DFT results

Q: What does DFT-r2SCAN give for interstitial H (charge -1; with two electrons trapped on metals) in amorphous In-Ga-Zn-O (In:Ga:Zn = 5:1:6) (remark: not checked against measurements; a learned potential made the glass; without the cell's charged background, about 0.2 eV higher per unit of positive charge; with the core hole its sign may differ; most sites may ionize in a larger cell; some sites aren't minima in HSE06; most sites include a lasting rearrangement of the glass; most sites are probably less stable than at charge +1)?
A: The initial-state ΔEB(O 1s) (mean for non-hydroxyl O within 4 Å of the defect, referenced to the same atoms in the defect-free cell, averaged over 16 sites) is -0.06 eV, the ΔBE(O 1s) (initial state, with defect minus without for the same atoms, mean over non-OH O at r ≤ 4 Å from the defect, min over 16 sites) is -0.18 eV and the initial-state ΔEB(O 1s) (mean for non-hydroxyl O within 4 Å of the defect, referenced to the same atoms in the defect-free cell, highest of 16 sites) is 0.10 eV.

Q: What does DFT-r2SCAN give for an O atom (bonded to 4 In; 3.43 Å from the defect) at interstitial H (charge +1; as a hydroxyl; nearest metals Zn at 2.5 Å, In at 2.6 Å, In at 2.6 Å, In at 2.7 Å and Ga at 2.9 Å) in amorphous InGaZnO4 of low density (5.53 g/cm³) (remark: not checked against measurements; a learned potential made the glass; without the cell's charged background, about 0.2 eV higher per unit of positive charge; with the core hole its sign may differ)?
A: The initial-state chemical shift of the O 1s binding energy from its mean in the defect-free film is -0.03 eV and the O 1s binding energy shift without final-state effects, relative to the same atom in the absence of the defect is 0.04 eV.

Q: What does DFT-r2SCAN give for an O atom (neighbours Ga at 1.84 Å (which has 4 O), Zn at 1.92 Å (4 O), In at 2.17 Å (6 O), In at 2.59 Å (5 O); 2.63 Å from the defect) at an O vacancy (charge 0; the missing O was bonded to 2 In and 1 Ga; nearest metals In at 1.6 Å, In at 1.8 Å, In at 2.7 Å, Ga at 2.8 Å and Ga at 3.4 Å) in amorphous In-Ga-Zn-O (In:Ga:Zn = 2:1:1) (remark: not checked against measurements; a learned potential made the glass; with the core hole its sign may differ)?
A: The initial-state chemical shift of the O 1s binding energy from its mean in the defect-free film is 0.39 eV and the O 1s binding energy shift without final-state effects, relative to the same atom in the absence of the defect is 0.61 eV.

Q: What does DFT-r2SCAN give for an O atom (bonded to 3 Ga; 3.86 Å from the defect) at interstitial H (charge +1; as a hydroxyl; nearest metals Ga at 2.4 Å, Ga at 2.5 Å, Ga at 2.6 Å, Ga at 2.7 Å and Ga at 3.2 Å) in a-Ga2O3 (remark: not checked against measurements; a learned potential made the glass; without the cell's charged background, about 0.2 eV higher per unit of positive charge; with the core hole its sign may differ)?
A: The initial-state chemical shift of the O 1s binding energy from its mean in the defect-free film is -0.53 eV and the O 1s binding energy shift without final-state effects, relative to the same atom in the absence of the defect is 0.10 eV.

Q: What does DFT-r2SCAN give for an O atom (bonded to 1 In, 1 Ga and 2 Zn; 2.82 Å from the defect) at interstitial H (charge +1; as a hydroxyl; nearest metals Zn at 2.2 Å, Zn at 2.4 Å, Zn at 2.4 Å, Ga at 2.6 Å and Zn at 2.8 Å) in amorphous In-Ga-Zn oxide (In:Ga:Zn = 1:3:6) (remark: not checked against measurements; a learned potential made the glass; includes a lasting rearrangement of the glass; without the cell's charged background, about 0.2 eV higher per unit of positive charge; with the core hole its sign may differ)?
A: The initial-state chemical shift of the O 1s binding energy from its mean in the defect-free film is 0.59 eV and the O 1s binding energy shift without final-state effects, relative to the same atom in the absence of the defect is 0.10 eV.

Q: What does DFT-r2SCAN give for an O atom (bonded to 2 In and 1 Ga; 2.91 Å from the defect) at interstitial H (charge -1; as a hydroxyl; nearest metals In at 2.6 Å, In at 2.6 Å, In at 2.8 Å, Zn at 3.1 Å and In at 3.2 Å) in amorphous In-Ga-Zn-O (In:Ga:Zn = 2:2:1) (remark: not checked against measurements; a learned potential made the glass; metals trap two of the electrons, and in HSE06 such forms are almost never as stable as charge +1; includes a lasting rearrangement of the glass; without the cell's charged background, about 0.2 eV higher per unit of positive charge; with the core hole its sign may differ)?
A: The initial-state chemical shift of the O 1s binding energy from its mean in the defect-free film is -0.28 eV and the O 1s binding energy shift without final-state effects, relative to the same atom in the absence of the defect is -0.07 eV.

Q: What does DFT-r2SCAN give for an O atom (bonded to 1 In and 3 Zn; 2.71 Å from the defect) at an O vacancy (charge +2; the missing O was bonded to 3 In and 1 Zn; nearest metals In at 2.0 Å, In at 2.2 Å, In at 2.6 Å, Zn at 2.8 Å and Zn at 2.9 Å) in amorphous In-Zn oxide (In:Zn = 1:3) (remark: not checked against measurements; a learned potential made the glass; includes a lasting rearrangement of the glass; without the cell's charged background, about 0.2 eV higher per unit of positive charge; with the core hole its sign may differ)?
A: The initial-state chemical shift of the O 1s binding energy from its mean in the defect-free film is 0.06 eV and the O 1s binding energy shift without final-state effects, relative to the same atom in the absence of the defect is 0.04 eV.

Task: estimate the DFT-r2SCAN result for an O atom (bonded to 1 In, 1 Ga and 1 Zn; 3.01 Å from the defect) at an O vacancy (charge 0; the missing O was bonded to 2 Ga and 1 Zn; nearest metals Ga at 1.6 Å, Ga at 1.7 Å, Zn at 1.8 Å, Ga at 3.7 Å and Zn at 3.9 Å) in amorphous In-Ga-Zn oxide (In:Ga:Zn = 1:3:2) (remark: not checked against measurements; a learned potential made the glass; with the core hole its sign may differ).
Answer: initial-state chemical shift of the O 1s binding energy from its mean in the defect-free film -0.24 eV and O 1s binding energy shift without final-state effects, relative to the same atom in the absence of the defect -0.01 eV

Q: What does DFT-r2SCAN give for an O atom (bonded to 4 Zn; 3.24 Å from the defect) at an O vacancy (charge 0; the missing O was bonded to 1 Ga and 2 Zn; nearest metals Ga at 1.5 Å, Zn at 1.7 Å, Zn at 1.7 Å, Zn at 3.4 Å and Zn at 3.4 Å) in amorphous In-Ga-Zn-O (In:Ga:Zn = 1:1:4) (remark: not checked against measurements; a learned potential made the glass; with the core hole its sign may differ)?
A: The initial-state chemical shift of the O 1s binding energy from its mean in the defect-free film is -0.21 eV and the O 1s binding energy shift without final-state effects, relative to the same atom in the absence of the defect is 0.12 eV.

Task: estimate the DFT-r2SCAN result for an O atom (neighbours Zn at 1.86 Å (which has 3 O), Zn at 2.03 Å (5 O), In at 2.18 Å (6 O), In at 2.22 Å (6 O); 3.01 Å from the defect) at an O vacancy holding one H (charge +1; as H on metal; the missing O was bonded to 1 Ga and 2 Zn; nearest metals Ga at 1.9 Å, Zn at 2.0 Å, Zn at 2.3 Å, In at 3.0 Å and Ga at 3.4 Å) in amorphous In-Ga-Zn oxide (In:Ga:Zn = 5:1:3) (remark: not checked against measurements; a learned potential made the glass; without the cell's charged background, about 0.2 eV higher per unit of positive charge; with the core hole its sign may differ).
Answer: initial-state chemical shift of the O 1s binding energy from its mean in the defect-free film 0.30 eV and O 1s binding energy shift without final-state effects, relative to the same atom in the absence of the defect 0.46 eV

Task: estimate the DFT-r2SCAN result for an O atom (bonded to 3 In and 1 Zn; 3.81 Å from the defect) at an O vacancy (charge +2; the missing O was bonded to 3 In and 1 Zn; nearest metals Zn at 2.1 Å, In at 2.2 Å, In at 2.5 Å, In at 2.7 Å and Zn at 3.4 Å) in amorphous InZnO_x (In/Zn = 1/1) (remark: not checked against measurements; a learned potential made the glass; without the cell's charged background, about 0.2 eV higher per unit of positive charge; with the core hole its sign may differ).
Answer: initial-state chemical shift of the O 1s binding energy from its mean in the defect-free film 0.47 eV and O 1s binding energy shift without final-state effects, relative to the same atom in the absence of the defect 0.51 eV

Q: What does DFT-r2SCAN give for an O atom (bonded to 2 In and 1 Ga; 2.47 Å from the defect) at interstitial H (charge -1; as H on metal; nearest metals In at 1.9 Å, In at 2.0 Å, Ga at 2.8 Å, Ga at 3.0 Å and In at 3.5 Å) in amorphous In-Ga-Zn-O (In:Ga:Zn = 3:2:1) (remark: not checked against measurements; a learned potential made the glass; the structure isn't a minimum in HSE06; usually not the lowest form at this charge; without the cell's charged background, about 0.2 eV higher per unit of positive charge; with the core hole its sign may differ)?
A: The initial-state chemical shift of the O 1s binding energy from its mean in the defect-free film is -0.30 eV and the O 1s binding energy shift without final-state effects, relative to the same atom in the absence of the defect is -0.27 eV.

Task: estimate the DFT-r2SCAN result for an O atom (bonded to 1 In, 1 Ga and 2 Zn; 2.99 Å from the defect) at an O vacancy (charge 0; the missing O was bonded to 2 In and 1 Ga; nearest metals Ga at 1.4 Å, In at 1.8 Å, In at 2.3 Å, Zn at 2.7 Å and Zn at 3.4 Å) in amorphous In-Ga-Zn-O (In:Ga:Zn = 4:2:3) (remark: not checked against measurements; a learned potential made the glass; with the core hole its sign may differ).
Answer: initial-state chemical shift of the O 1s binding energy from its mean in the defect-free film 0.24 eV and O 1s binding energy shift without final-state effects, relative to the same atom in the absence of the defect 0.01 eV

Q: What does DFT-r2SCAN give for an O atom (bonded to 3 In; to 4 In without the defect; 1.78 Å from the defect) at an O vacancy (charge +2; the missing O was bonded to 3 In; nearest metals In at 1.9 Å, In at 2.2 Å, In at 2.6 Å, In at 3.5 Å and In at 3.7 Å) in amorphous In-Ga-Zn-O (In:Ga:Zn = 10:1:1) (remark: not checked against measurements; a learned potential made the glass; the structure isn't a minimum in HSE06; includes a lasting rearrangement of the glass; without the cell's charged background, about 0.2 eV higher per unit of positive charge; with the core hole its sign may differ)?
A: The initial-state chemical shift of the O 1s binding energy from its mean in the defect-free film is 0.19 eV and the O 1s binding energy shift without final-state effects, relative to the same atom in the absence of the defect is 0.53 eV.

Q: What does DFT-r2SCAN give for an O atom (bonded to 1 In and 2 Ga; 2.66 Å from the defect) at an O vacancy holding two H (charge 0; as two H on metals; the missing O was bonded to 2 In, 1 Ga and 1 Zn; nearest metals In at 1.8 Å, Ga at 2.1 Å, Zn at 2.4 Å, In at 2.4 Å and In at 3.4 Å) in amorphous In-Ga-Zn-O (In:Ga:Zn = 2:3:1) (remark: not checked against measurements; a learned potential made the glass; with the core hole its sign may differ)?
A: The initial-state chemical shift of the O 1s binding energy from its mean in the defect-free film is 0.22 eV and the O 1s binding energy shift without final-state effects, relative to the same atom in the absence of the defect is 0.04 eV.

Q: What does DFT-r2SCAN give for an O atom (bonded to 4 In; 3.59 Å from the defect) at an O vacancy holding one H (charge -1; as H on metal; the missing O was bonded to 3 In; nearest metals In at 1.4 Å, In at 1.9 Å, In at 2.3 Å, In at 3.1 Å and In at 3.8 Å) in a-In2O3 (remark: not checked against measurements; a learned potential made the glass; metals trap two of the electrons, and in HSE06 such forms are almost never as stable as charge +1; without the cell's charged background, about 0.2 eV higher per unit of positive charge; with the core hole its sign may differ)?
A: The initial-state chemical shift of the O 1s binding energy from its mean in the defect-free film is -0.16 eV and the O 1s binding energy shift without final-state effects, relative to the same atom in the absence of the defect is -0.08 eV.

Task: estimate the DFT-r2SCAN result for an O atom (bonded to 2 In and 1 Zn; 3.79 Å from the defect) at interstitial H (charge -1; as H on metal; nearest metals Zn at 1.8 Å, In at 1.9 Å, Zn at 2.4 Å, In at 3.3 Å and Zn at 3.4 Å) in amorphous In-Ga-Zn-O (In:Ga:Zn = 2:1:2) (remark: not checked against measurements; a learned potential made the glass; usually not the lowest form at this charge; without the cell's charged background, about 0.2 eV higher per unit of positive charge; with the core hole its sign may differ).
Answer: initial-state chemical shift of the O 1s binding energy from its mean in the defect-free film -0.99 eV and O 1s binding energy shift without final-state effects, relative to the same atom in the absence of the defect -0.18 eV

Task: estimate the DFT-r2SCAN result for an O atom (bonded to 1 In and 3 Zn; 3.35 Å from the defect) at an O vacancy holding one H (charge +1; as H on metal; the missing O was bonded to 2 In and 2 Zn; nearest metals Zn at 1.9 Å, In at 2.1 Å, In at 2.9 Å, Zn at 3.1 Å and Ga at 3.1 Å) in amorphous In-Ga-Zn-O (In:Ga:Zn = 3:1:2) (remark: not checked against measurements; a learned potential made the glass; without the cell's charged background, about 0.2 eV higher per unit of positive charge; with the core hole its sign may differ).
Answer: initial-state chemical shift of the O 1s binding energy from its mean in the defect-free film 0.14 eV and O 1s binding energy shift without final-state effects, relative to the same atom in the absence of the defect 0.00 eV